DFT results

| Compound | Functional | Remark | Result |
|---|---|---|---|
| fluorite CaF2(111)/monoclinic PaCl5(11-1) | r2SCAN+rVV10 with HSE06 band edges | - | valence-band offset (CaF2 minus PaCl5) -2.19 eV; conduction-band offset (CaF2 minus PaCl5) 3.80 eV |
| ZrO2 with a HfPd metal gate | r2SCAN with HSE06 band edges | a learned potential made the glass; doubtful | hole Schottky barrier 4.13 eV |
| cubic RbH(100)/rhombohedral LaCuO2(01-12) | r2SCAN+rVV10 | - | ideal work of separation 0.39 J m⁻²; closest atomic contact across the interface 2.74 Å; dipole potential step across the interface -1.27 eV |
| cubic ZrN(100)/orthorhombic Gd3NbO7(010) | r2SCAN+rVV10 | this method failed a lab check: work of separation | ideal work of separation 0.98 J m⁻² |
| MoO3(100)/RuAl(110) interface | r2SCAN+rVV10 with HSE06 band edges | - | electron Schottky barrier 0.37 eV |
| orthorhombic SiS2(010)/tetragonal ZnSiAs2(100) | r2SCAN+rVV10 with HSE06 band edges | - | valence-band offset (SiS2 minus ZnSiAs2) -1.63 eV; conduction-band offset (SiS2 minus ZnSiAs2) 0.55 eV |
| Pd2B on AlGaN2(0001) | r2SCAN with HSE06 band edges | this method failed its lab check | electron Schottky barrier 2.12 eV; hole Schottky barrier 2.07 eV |
| AlSn on amorphous SiO2 | r2SCAN | a learned potential made the glass | effective work function 4.231 eV; Φ_m of the separated electrode 4.257 eV; work of adhesion W_ad for rigid separation 0.273 J m⁻² |
| hexagonal Pd2Si(11-21)/chalcopyrite CuAlTe2(110) | r2SCAN+rVV10 with HSE06 band edges | this method failed a lab check: a barrier's change between two metals on one substrate | electron Schottky barrier 1.42 eV; hole Schottky barrier 0.69 eV |
| Sc3In/GaP(001) Schottky junction | r2SCAN with HSE06 band edges | this method failed its lab check | electron Schottky barrier 0.82 eV; hole Schottky barrier 1.42 eV |
| tetragonal Ba2HfS4(001)/cubic PbS(100) | r2SCAN+rVV10 with HSE06 band edges | - | valence-band offset (Ba2HfS4 minus PbS) -0.40 eV |
| antimonene/MoxW1−xTe2 (x = 0.75) heterobilayer | r2SCAN+rVV10 with HSE06 band edges | this method failed a lab check: barrier for holes | valence-band offset (Mo0.75W0.25Te2 minus antimonene) -0.123 eV |